DFT results

[r²SCAN] CuCd2InS4 in #31, neutral V_{Cu}, Cu-rich: formation energy E_f = 0.91 eV
[r2SCAN+rVV10] Ag2MgSiSe4 in #121, neutral V_{Ag}, Ag-rich: formation energy E_f = 0.46 eV
[r²SCAN] MgAgHg in #107, neutral V_{Mg}, Mg-rich: formation energy E_f = 1.17 eV
[r²SCAN] TaMnGe in #189, neutral V_{Mn}, Mn-rich: formation energy E_f = 1.22 eV
[r²SCAN] Sr4CoIr3O12 in P-1, neutral O vacancy, O-rich: formation energy E_f = 2.92 eV
[r²SCAN] L10 CoPt in P4/mmm, neutral Co vacancy, Co-rich: formation energy E_f = 1.28 eV
[HSE] silver perrhenate scheelite, neutral V_{O}, O-rich: formation energy E_f = 3.47 eV
[r²SCAN] beta-niobium oxynitride, neutral V_{Nb}, Nb-rich: formation energy E_f = 10.01 eV